| crystal | symmetry | system | functional | remark | result |
|---|---|---|---|---|---|
| NaLuSe2 | R-3m | (11-20) surface, 8.0 Å film | r2SCAN meta-GGA | - | electron affinity 2.6 eV |
| Lu₂Ti₂O₇ (lutetium dititanate) | No. 12 | neutral vacant titanium site (Va_Ti), 33-atom simulation cell | DFT (PBEsol) | doubtful | calculated widest gap near the Fermi level 2.652 eV |